Simulation summary

We ran HSE06 ΔSCF on r2SCAN+rVV10 geometries on a surface Zr atom (bonded to 6 O, and to S of the adsorbate; 1.2 Å below the adsorbate-free surface's top heavy atom) beside reacted HexSH (split into C6H13S (on Zr) and H (on O)) on hydroxylated monoclinic ZrO2(-111), with 4.5 bridging OH per nm² (coverage 0.75 per nm²) (remark: its lab check passed, but had no case like this; other products may be lower; less sure for a transition metal in a compound) and found that its Zr 3d5/2 CLS relative to the substrate component is -0.06 eV.